At the DFT-PBEsol level, the Ti-Pd compound Ti2Pd3 [Cmcm] (under +1.2% shear between [010] and [001]) shows a density of states within about 0.2 eV of the Fermi level of 0.804 states/eV per atom, an energy relative to the unstrained cell of 0.122 meV/atom and a shear stress of 0.217 GPa.
At the PBEsol+D3 level, wurtzite AlN shows a lowest optical phonon at the zone centre (negative if imaginary) of 236.4 cm⁻¹.